{"formula": "an extra He atom in amorphous Ti42Si8N50", "case": "mean over cells", "xc": "r2SCAN", "remark": "not checked against measurements; a cell of the glass isn't fully settled; a most stable site has a host atom moved to another place, and a lower one may have been missed; a learned potential made the glass", "zero-point correction to the solution energy at the most stable site (from He gas) [eV]": 0.05}
{"formula": "the second transition state in the aqueous oxidation of the Si-Si bond of SiH(OSiH3)2-SiH3 (a cluster model of silicon's native oxide) by ClO⁻", "case": "3 further explicit waters, etchant at 1 mol/L, multistep oxidation; at this point: Si-O forms, Si-Si breaks and O-Cl breaks", "xc": "B3LYP-D4/C-PCM", "Si–Si distance to the leaving group [Å]": 2.425, "abs(ν_imag) [cm^-1]": 288}
{"formula": "non-crystalline Ga-Zn oxide of metal composition Ga:Zn = 1:2", "case": "O atom (neighbours Zn at 1.87 Å (which has 3 O), Zn at 2.01 Å (4 O), Zn at 2.03 Å (3 O), Zn at 2.03 Å (5 O); 2.61 Å from the defect) at an O vacancy holding one H (charge +1; as H on metal; the missing O was bonded to 4 Zn; nearest metals Zn at 1.7 Å, Zn at 1.9 Å, Zn at 2.1 Å, Zn at 2.4 Å and Zn at 3.4 Å)", "xc": "r2SCAN", "remark": "not checked against measurements; a learned potential made the glass; without the cell's charged background, about 0.2 eV higher per unit of positive charge; with the core hole its sign may differ", "initial-state O 1s binding energy relative to the average for oxygen in the defect-free film [eV]": 0.57, "initial-state ΔBE(O 1s) vs. the same atom without the defect [eV]": 0.47}
{"formula": "the aqueous cleavage of the Si-Si bond of SiH(OH)-Si on an edge of a ten-atom cage cut from silicon and capped with H, as on a (100) face (a cluster model of silicon) by F⁻ with NH4⁺", "case": "3 further explicit waters, etchant at 1 mol/L, its parts already together, associative path", "xc": "ωB97M-V/C-PCM//B3LYP-D4", "remark": "this method missed its lab check; the change with temperature is unreliable; B3LYP-D4 and ωB97M-V disagree, so the saddle may be misplaced", "common logarithm of the transition-state theory (TST) rate per bond per second with 1 molar pre-associated etchant at 80 °C": 4.7}
{"formula": "bare Ru(0001)", "case": "C atom (bonded to H and 2 C, and to Ru of the surface; one of 2 alike) of intact adsorbed HfCp2Me2, coverage 0.99 per nm²", "xc": "r²SCAN on r²SCAN+rVV10 geometries", "remark": "partly dissociated, with a bond stretched by over 18%", "net Bader charge of the carbon atom in the ground state [e]": -0.18, "net Bader charge of the core-ionized carbon atom, core-hole charge included [e]": -1.23, "Bader electrons gained by the adsorbate upon core-hole creation (overestimates the charge transfer)": 0.81, "CLS_max − CLS_min for C 1s over like atoms (initial state) [eV]": 0.23}
{"formula": "gaseous Ni(CH3S)Cp", "xc": "PBE0-D3(BJ)//ωB97X-D3(BJ)", "remark": "the singlet is spin-contaminated, so the true gap may be twice this", "E(singlet) − E(triplet) [kJ mol⁻¹]": 36.9}
{"formula": "reaction Ir(hfac)(CO)₂* → Ir(CF₃C(O)CC(CF₃)O)(CO)₂* + H* on Ir(111) precovered with 15.5 Zn per nm²", "case": "1.61 nm² cell, hfac: hexafluoroacetylacetonate", "xc": "RPBE//rev-vdW-DF2", "ETS − E(gas-phase reactant) [eV]": 3.45}
{"formula": "gas-phase ligand exchange Al(CH3CH(CH3)O)(CH3)2 + SiCl(CH3)3 → Al(CH3CH(CH3)O)(CH3)Cl + Si(CH3)4", "xc": "r²SCAN-D4//ωB97X-D3(BJ)", "remark": "not checked against measurements", "activation enthalpy ΔH‡ at 298 K for the singlet pathway from isolated reactants [kJ mol⁻¹]": 78.7}
{"formula": "cubic titanium(III) nitride (TiN)", "sg": "Fm3̄m", "case": "calcium diffusion via vacancies, substitutional on the Ti site, paired with a Ti vacancy, chemical potentials limited by the elemental phases or spontaneous vacancy formation, competing compounds neglected", "xc": "PBEsol on r²SCAN geometries", "remark": "the same calculation in r2SCAN missed its lab check; diffusion in real samples may be far faster", "Q with thermal equilibrium vacancies (Ti-rich limit) [eV]": 6.38, "Q with thermal equilibrium vacancies (N-rich limit) [eV]": 3.84}
{"formula": "cubic ordered In₀.₂₅Al₀.₇₅As", "sg": "P4̄3m", "case": "Au_{Al} center, alloy with an ordered atomic arrangement", "xc": "HSE06", "lower end of the stable charge-state range [e]": -2}
{"formula": "Ga₂O₃ in the amorphous phase", "case": "O atom (bonded to 3 Ga; 2.37 Å from the defect) at an O vacancy holding one H (charge -1; as H on metal; the missing O was bonded to 3 Ga; nearest metals Ga at 1.5 Å, Ga at 1.7 Å, Ga at 2.0 Å, Ga at 3.1 Å and Ga at 3.3 Å)", "xc": "r2SCAN", "remark": "not checked against measurements; a learned potential made the glass; metals trap two of the electrons; without the cell's charged background, about 0.2 eV higher per unit of positive charge; with the core hole its sign may differ", "initial-state O 1s binding energy relative to the average for oxygen in the defect-free film [eV]": -0.84, "initial-state ΔBE(O 1s) vs. the same atom without the defect [eV]": -0.22}
{"formula": "Pt diffusion along the Cu(111)/β-Si₃N₄(0001) coincidence interface", "case": "domain-matched at 9:1 surface unit cells, 0° twist, Si₃N₄ carrying strains of -0.3% and -0.3%", "xc": "r2SCAN", "remark": "this method missed its lab check; an idealized interface; may depend on the cell's width", "migration activation energy Em of interstitial(cy) Pt parallel to [1̄01] [eV]": 2.55, "migration activation energy Em of interstitial(cy) Pt parallel to [12̄1] [eV]": 2.55}